DFT (PBEsol) gives GeMgO8Si2Zn [Cm] a mixing enthalpy with respect to C2/m Zn2GeSi2O8 and C2/m Mg2GeSi2O8 of 0.061 meV/atom.